Calculated properties

r2SCAN+rVV10 gives the reaction [C2H3O2]* + AlMe3 → Me* + [C2H3O2]AlMe2* (AlMe3 = trimethylaluminium) at a full inhibitor layer of acetic acid (bound by AcOH + OH* → C2H3O2* + H2O; 5.4 per nm²), less one molecule per cell, on amorphous Al2O3 surface with an OH density of 7.2 nm⁻² (supercell area of 1.11 nm²) (remark: not checked against measurements; one patch of a glass that a learned potential made; the reference layer relaxed to a lower form; the slab has a lower form) a saddle-point energy relative to the isolated reactants of 0.44 eV and an activation energy Ea referenced to the adsorbed state of 1.94 eV. rev-vdW-DF2//r2SCAN+rVV10 gives the reaction BCl2* → BCl* + Cl* (decomposition of an adsorbed fragment; the group's Cl moves to a surface Si atom that is two bonds from its site, and its B atom bonds to a surface Ge atom that is two bonds from its site) at the two atoms of one dimer (Si-BCl2 and Si-Cl) on otherwise clean pseudomorphic Si0.5Ge0.5(001)-2×1 on Si (−2.0% in-plane strain) (surface supercell of 2.36 nm²) (remark: r2SCAN+rVV10 missed its lab check on barriers; a state with two lone dangling bonds may have a lower, spin-polarized form; one random arrangement of the alloy) an activation barrier from the start of the path of 0.67 eV and a reverse activation barrier Ea(rev) of 0.51 eV. LAK on r2SCAN geometries predicts that an In atom (bonded to 5 O and 1 H; to 5 O without the defect; 1.96 Å from the defect) at interstitial H (charge -1; as H on metal; nearest metals Zn at 1.6 Å, In at 2.0 Å, Ga at 2.9 Å, Ga at 3.1 Å and In at 3.3 Å) in amorphous InGaZnO4 with a low mass density of 5.24 g cm⁻³ (remark: such values missed their lab check, which had only other elements; a learned potential made the glass; usually not the lowest form at this charge) has a ¹¹⁵In quadrupolar coupling constant C_Q of -83 MHz. LAK with a full core hole on r2SCAN geometries predicts that an O atom (neighbours In at 2.04 Å (which has 5 O), In at 2.08 Å (5 O), In at 2.11 Å (5 O)) in a-InGaZnO (In:Ga:Zn = 4:1:1) (quenched structure 2, no defects, broadening of 1 eV, energy axis shifted so the ZnO peak matches experiment) (remark: such values missed their lab check; a learned potential made the glass) has an O K-edge absorption onset at a cross section of 0.25 Mb of 531.52 eV, a center of mass of the O K-edge XAS spectrum between 528 and 548 eV of 538.40 eV, a position of the 1st of 4 absorption peaks at the O K edge of 533.4 eV, an O K-edge absorption peak energy (2nd of 4 peaks) of 536.8 eV, an O K-edge photoabsorption peak location (no. 3 of 4) of 541.3 eV and an O K-edge NEXAFS peak position (4th of 4) of 544.5 eV. DD-PBE0 predicts that F_i in a-Ga-Zn-O (Ga:Zn = 1:2) (fluoride site at q = -1, bond lengths F–Ga 2.01 and 2.11 Å, F–Zn 2.28 Å, EF at the CBM, relative to ½F2) (remark: a learned potential made the glass; not checked against measurements; one site in one model) has an E_form, charge state -1 of -3.38 eV. transition-state theory on r2SCAN+rVV10 predicts that the reaction AsH3(g) → AsH2* + H* (dissociative adsorption) at the two atoms of one dimer (bare Si and bare Si) on clean Si0.75Ge0.25(001)-2×1, strained to the lattice of Si (−1.0%) (2.36 nm² cell) (remark: this method missed its lab check on barriers; one random arrangement of the alloy) has a log10 r (r in s⁻¹ per free site), from the gas phase at 1 Torr and 600 °C of 4.3, a log10 r (r in s⁻¹ per free site), from the gas phase at 1 Torr and 800 °C of 4.0, a log10 r (r in s⁻¹ per free site), from the gas phase at 1 Torr and 1000 °C of 3.8, a common logarithm of the rate constant in s⁻¹ for the adsorbed reactant to cross the barrier at 400 °C of 8.3, a common logarithm of the rate constant in s⁻¹ for the adsorbed reactant to cross the barrier at 600 °C of 9.3 and a common logarithm of the rate constant in s⁻¹ for the adsorbed reactant to cross the barrier at 800 °C of 9.9. r²SCAN gives V on Zn's site in wurtzite ZnO [P63mc] (charge +3) a minimum principal value of the onsite force-constant tensor Φii of the vanadium atom of 42.8 eV/Å², an on-site force constant of V along the intermediate principal axis of 45.0 eV/Å² and an on-site force constant of V along the stiffest direction of 45.0 eV/Å². r²SCAN predicts that wurtzite AlN alloyed with Zn and Zr at 12.5% and 12.5% of the cation sites, respectively (stress-free, one Al36Zn6Zr6N48 SQS, most favourable unconstrained ferroelectric reversal path identified in a cell of 48 f.u.) (remark: not checked against measurements) has a barrier height for polarization switching of 70.5 meV per formula unit. scalar-relativistic CCSD(T) predicts that the isolated neutral N–Ag diatomic system (lowest electronic state found, relative to the separated-atom limit) (remark: not checked against measurements) has an interatomic potential energy U(r) at r = 1 Å of 44.33 eV, an interatomic potential energy U(r) at r = 1.1 Å of 27.18 eV, an interatomic potential energy U(r) at r = 1.2 Å of 16.45 eV, an interatomic potential energy U(r) at r = 1.3 Å of 9.634 eV, an interatomic potential energy U(r) at r = 1.4 Å of 5.399 eV and an interatomic potential energy U(r) at r = 1.5 Å of 2.739 eV. GGA-PBEsol gives Pt_2 cluster adsorbed on bare tetragonal W2N(001) adopting the β-Mo2N structure (most favorable adsorption geometry found, cluster unreacted with the surface) (remark: the same calculation in r2SCAN+rVV10 missed its lab check; rests on an intact structure that is metastable against reacting with the surface; the surface is metastable, as it has a lower form) a cluster binding energy per atom vs. separated adatoms on the surface (positive = bound) of -0.66 eV, an energy cost of splitting off one atom as an isolated adatom of -1.33 eV and an E_form per atom (vs. bulk metal) of 0.24 eV. r2SCAN+rVV10 gives the reaction Hf-O + HF → Hf-F + H-O of one molecule with one Hf-O bond in amorphous HfO2 (at one 2.08 Å bond picked for a low transition state, with the attacked Hf bonded to 6 O, and the leaving O to 3 Hf at angles of 106° and 147° to the bond) (remark: this method missed its lab check on reaction energies; a learned potential made the glass; other bonds change too; the search is unsure in glasses with a metal; the molecule falls apart with no barrier; the attacked bond doesn't fully break) a G(products) − G(reactants) at 25 °C with each gas at 1 bar of -0.60 eV, a G(products) − G(reactants) at 400 °C with each gas at 1 bar of 0.00 eV and a G(products) − G(reactants) at 900 °C with each gas at 1 bar of 0.78 eV. ωB97M-V//r2SCAN+rVV10 predicts that the reaction Ge2H6(g) → GeH3* + GeH3* (dissociative adsorption; GeH3 goes to the Si atom and GeH3 to the C atom) at the two atoms of one dimer (bare Si and bare C) on otherwise H-passivated Si(001)-2×1 surface (surface supercell of 2.36 nm²) (remark: r2SCAN+rVV10 missed its lab check on barriers; other bonds change too; the product isn't quite the equation's) has a reverse activation barrier Ea(rev) of 1.39 eV. DLPNO-CCSD(T)/CBS//B3LYP-D4 plus ωB97M-V/SMD solvation predicts that the H3O⁺-promoted hydrolysis of the Si–N bond of the Si3N4 model cluster Si(OH)3-NH2 in water (4 added explicit waters, c(etchant) = 1 mol/L, along the associative path) (remark: this method missed its lab check; ωB97M-V's Si-N barriers are far below those from measured etch rates) has a Δ‡G at 25 °C (greatest increase from the reactants or any preceding local minimum) of 33.5 kJ mol⁻¹ and a log10 of the Eyring rate constant per bond (s⁻¹) at 25 °C and 1 M etchant of 6.9. binary-encounter-Bethe (BEB) theory on Hartree-Fock orbitals with an ωB97M-V threshold predicts that gaseous SiCl2(CO) (name: carbonyldichlorosilicon) (remark: not checked against measurements) has an electron-impact total ionization cross section (TICS) at 70 eV of 11.8 Å², an electron-impact total ionization cross section (TICS) at 100 eV of 11.4 Å², an electron-impact total ionization cross section (TICS) at 200 eV of 8.92 Å², an electron-impact total ionization cross section (TICS) at 500 eV of 5.18 Å² and an electron-impact total ionization cross section (TICS) at 1000 eV of 3.13 Å². r2SCAN+rVV10 predicts that MoO2Cl2 adsorbed on a full inhibitor layer of methanesulfonic acid (bound by MeSO3H → CH3SO3* + ½ H2; 5.9 per nm²) on clean Mo(110) surface (supercell area of 1.54 nm²) (remark: not checked against measurements) has an E_ads of the molecule (negative = bound) of -0.96 eV. r2SCAN+rVV10 gives a free-standing (-111) slab of monoclinic (P21/c) ZrO2 with 5 cation layers (1 HF adsorbed on each surface per 44 Å² cell) (remark: not checked against measurements) a mean cation Bader charge QB in cation layer 1 from the surface, averaged over the upper and lower faces of 2.67 e, a mean cation Bader charge QB in cation layer 2 from the surface, averaged over the upper and lower faces of 2.68 e and a mean cation Bader charge QB in cation layer 3 from the surface, averaged over the upper and lower faces of 2.67 e.